Computed values

With DFT (r2SCAN), we obtain for CuLuO3 (Pnma) a percentage lattice strain Δa/a at 1% volume dilatation of 0.59, a per cent change in b-axis length for a unit-cell volume change of 1 per cent of 0.03 and a percent c-axis strain at 1% volumetric strain of 0.38. With DFT (r2SCAN), we obtain for Zr3N2 (Immm) a percentage lattice strain Δa/a at 1% volume dilatation of 0.35, a per cent change in b-axis length for a unit-cell volume change of 1 per cent of 0.27 and a percent c-axis strain at 1% volumetric strain of 0.39. With DFT (r2SCAN), we obtain for Cd2OSe (I-42d) a percentage lattice strain Δa/a at 1% volume dilatation of 0.34 and a percent c-axis strain at 1% volumetric strain of 0.32. With DFT (r2SCAN), we obtain for W2YLiO8 (P2/c) a percentage lattice strain Δa/a at 1% volume dilatation of 0.12, a per cent change in b-axis length for a unit-cell volume change of 1 per cent of 0.75 and a percent c-axis strain at 1% volumetric strain of 0.33. Calculations on Pt5Co3 (Cmmm) with DFT (r2SCAN) yield a percentage lattice strain Δa/a at 1% volume dilatation of 0.33, a per cent change in b-axis length for a unit-cell volume change of 1 per cent of 0.37 and a percent c-axis strain at 1% volumetric strain of 0.31. Calculations on Ca2PN3 (Cmce) with DFT (r2SCAN) yield a percentage lattice strain Δa/a at 1% volume dilatation of 0.31, a per cent change in b-axis length for a unit-cell volume change of 1 per cent of 0.41 and a percent c-axis strain at 1% volumetric strain of 0.28. With DFT (r2SCAN), we obtain for chalcopyrite GaAgSe2 (I-42d) a percentage lattice strain Δa/a at 1% volume dilatation of 0.28 and a percent c-axis strain at 1% volumetric strain of 0.45. Calculations on V2O3 (Iba2) with r2SCAN+U yield a percentage lattice strain Δa/a at 1% volume dilatation of 0.33, a per cent change in b-axis length for a unit-cell volume change of 1 per cent of 0.32 and a percent c-axis strain at 1% volumetric strain of 0.35. Calculations on K2FeF5 (C2/m) with r2SCAN+U yield a percentage lattice strain Δa/a at 1% volume dilatation of 0.27, a per cent change in b-axis length for a unit-cell volume change of 1 per cent of 0.26 and a percent c-axis strain at 1% volumetric strain of 0.41. With DFT (r2SCAN), we obtain for Sn2Lu (Cmcm) a percentage lattice strain Δa/a at 1% volume dilatation of 0.27, a per cent change in b-axis length for a unit-cell volume change of 1 per cent of 0.48 and a percent c-axis strain at 1% volumetric strain of 0.25. Calculations on IrBa3O7 (P4/mbm) with DFT (r2SCAN) yield a percentage lattice strain Δa/a at 1% volume dilatation of 0.42 and a percent c-axis strain at 1% volumetric strain of 0.16. Calculations on perovskite SrHfS3 (Pnma) with DFT (r2SCAN) yield a percentage lattice strain Δa/a at 1% volume dilatation of 0.25, a per cent change in b-axis length for a unit-cell volume change of 1 per cent of 0.30 and a percent c-axis strain at 1% volumetric strain of 0.44.